trigonal GaAl₂B₃Sb₆ [P3m1]
functional: MACE-MPA-0 (machine-learned potential)
elastic stiffness constant C44: 25.91 GPa
VRH Poisson's ratio: 0.322
Vickers hardness HV from an empirical formula: 4.070 GPa
polycrystalline longitudinal sound velocity: 4.451 km s⁻¹
speed of sound (shear waves, polycrystal): 2.283 km s⁻¹
Debye temperature (elastic): 264.9 K

cubic ZrN
functional: PBE
elastic stiffness constant C44: 117.1 GPa
VRH Poisson's ratio: 0.254
polycrystalline longitudinal sound velocity: 7.912 km s⁻¹
speed of sound (shear waves, polycrystal): 4.545 km s⁻¹
Debye temperature (elastic): 651.7 K
experiment: C44 = 138 GPa (rock salt), Poisson's ratio = 0.25, Debye temperature = 515 K (B1, calorimetric, computed per mole of metal atoms only, low-temperature specific heat)